Computed values

crystal, space group, theory, calculated smallest direct gap from G0W0 with spin-orbit coupling [eV], "calculated direct QP gap minus fundamental QP gap (G_0W_0, SOC included) [eV]"
AgCd2AlS4 (silver cadmium aluminum sulfide), I-42m, G0W0 from r²SCAN (with r²SCAN's spin-orbit coupling added), 2.76, 0.02